[r2SCAN+rVV10] α-quartz SiO₂(0001), geminal silanol density 9.7 nm⁻², band of the Si-O stretch of OH bonded to Si (the lower in wavenumber of 2 such; one mode per cell) at the reacting site after the step O-H* + SiMe3(NMe2) → O-SiMe3* + HNMe2, 1.4 nm² cell (remark: the product may have lower forms): average length of the bonds undergoing the stretching vibration = 1.616 angstrom, Cartesian harmonic force constant k coupling the two atoms along their bond = 27.6 eV/Å²